DFT results

r²SCAN gives Sr4Zr3TiO12 (P-1) (at 300 K) a percent of heat-carrying phonon scattering due to four-phonon processes of 19 and a tunnelling contribution as a percentage of thermal conductivity of 46.
r²SCAN predicts that CePdPb (#189) has a ΔE_f with SOC of -0.792 eV per atom and a DOS at E_F with SOC of 0.40 per eV per atom.
HSE predicts that N on As's site in IrSbAs (P21/c) has a trap level E_t − E_v (0/+) of 0.05 eV and a trap depth E_c − E_t (0/+) of 1.22 eV.
r²SCAN predicts that ordered Hg₀.₅Zn₀.₅S (#31) has an electric field gradient V_zz at Hg of -4.42 ×10²¹ V/m², an EFG asymmetry parameter η at the Hg site of 0.89, a magnitude of C_Q(Hg) of 41.4 MHz and a highest NQR transition frequency for Hg of 23.3 MHz.
r²SCAN+rVV10 predicts that I4/mmm TiGa3(001) on F-43m InP(100) has an interface dipole of -0.72 eV.
r²SCAN gives the point defect Niᵢ in amorphous Y₄₀O₆₀ (at.%) (site-averaged, E_F at VBM, μ_Ni from fcc Ni) (remark: the same calculation in HSE06 failed its lab check; a learned potential made the glass) a defect formation enthalpy in charge state +4 of -2.81 eV.
r²SCAN+rVV10 gives C₁₂H₁₀CoN₄O₆V₂ (#2) a mean Bader basin volume V_Bader of Co of 10.4 Å3, a mean Bader basin volume V_Bader of V of 7.7 Å3, a mean Bader basin volume V_Bader of C of 9.9 Å3, a mean Bader basin volume V_Bader of O of 17.1 Å3, a mean Bader basin volume V_Bader of N of 11.9 Å3 and a mean Bader basin volume V_Bader of H of 5.8 Å3.
BLYP predicts that LiI (Fm-3m) has a highest phonon frequency as q → 0 including the nonanalytic term of 245 cm-1 and a ν_LO(Γ) of 245 cm-1.
r²SCAN gives Sc4Pd2CuAu (R-3m) an electric field gradient V_zz at Au of -1.58 ×10²¹ V/m², an EFG asymmetry parameter η at the Au site of 0.00, a magnitude of C_Q(Au) of 20.8 MHz and a highest NQR transition frequency for Au of 10.4 MHz.
HSE predicts that the point defect Ag_La in amorphous La₄₀O₆₀ (at.%) (remark: this method failed its lab check; a learned potential made the glass) has a standard deviation of the (-1/-2) charge transition level above the VBM across sites of 0.30 eV.
r²SCAN gives LiCo₆Ge₆ (#191) a density of states at the Fermi energy of 0.36 per eV per atom.
r²SCAN with spin–orbit coupling predicts that Cr₂Rh₂N (#166) has a m_orb(Cr) for M ∥ [0.50 1 0.05] of 0.000 Bohr magnetons, a m_orb(Rh) for M ∥ [0.50 1 0.05] of 0.014 Bohr magnetons and an orbital moment per Cr atom (M ∥ a) of 0.004 Bohr magnetons.
r²SCAN gives Li₄SnIrO₆ (#5) an absolute value of the spin moment μ_S at the Ir site (SOC included) of 0.16 Bohr magnetons.
r²SCAN+rVV10 with HSE06 band edges predicts that Cl on O's site in Ba2OTe (P4/nmm) (in the growth that favours it most) (remark: further charges may be stable) has a ΔE_f(q = +1) with the Fermi energy at the VBM of -1.77 eV and a ΔE_f(q = 0) with the Fermi energy at the VBM of 0.81 eV.
r²SCAN predicts that the Mössbauer hyperfine parameters of 197Au in Y₂AuAl (#123) has a QS(Au) of 0.54 mm/s, an electric field gradient V_zz at Au of 5.13 ×10²¹ V/m² and an EFG asymmetry parameter η at the Au site of 0.00.
r²SCAN predicts that Ca₂GeN (#63) has a shear modulus of 25.2 GPa, a tensile modulus of 66.2 GPa, a Poisson ratio of 0.31 and a universal anisotropy index (5G_V/G_R + K_V/K_R − 6) of 1.5.